Computed values

Within r2SCAN+rVV10, the reaction O-AlMe2* + MeOH → O-AlMe(OMe)* + CH4 (co-reactant's ligand exchange; following O-H* + AlMe3 → O-AlMe2* + CH4; the grafted Al is bonded to one O and one OH of the surface) on α-cristobalite SiO2(101) surface with 4.9 single silanol groups/nm² (1.63 nm² cell) is found to have a highest occupied level of the slab (before the step, relative to vacuum) of -6.67 eV, a lowest unoccupied level of the slab (before the step, relative to vacuum) of -1.56 eV and a change in the cell's outward dipole (at the transition state, from the surface before the step) of 0.52 e Å.